Computed values

DFT (r2SCAN) run on La₃GaO₆ [Cmc2₁, No. 36], temperature: 900, carriers: electrons, doping: 19 finished: best-to-worst-axis S²σ ratio at 900 K from AMSET, at the electron concentration that maximizes the best-axis S²σ = 1.8, peak dimensionless figure of merit for electron carriers at 900 K with an assumed phonon thermal conductivity κph = 0.06, conduction-band deformation potential = 1.6 eV, ε_inf specified in the AMSET settings = 4.0, εs (AMSET input) = 17.3, effective PO phonon energy ħω_PO = 59 meV
DFT (r2SCAN) run on Ag₂MgGeTe₄ [I-4, No. 82], temperature: 900, carriers: electrons, doping: 19 finished: best-to-worst-axis S²σ ratio at 900 K from AMSET, at the electron concentration that maximizes the best-axis S²σ = 2.1, peak dimensionless figure of merit for electron carriers at 900 K with an assumed phonon thermal conductivity κph = 0.77, conduction-band deformation potential = 3.2 eV, ε_inf specified in the AMSET settings = 9.8, εs (AMSET input) = 11.8, effective PO phonon energy ħω_PO = 21 meV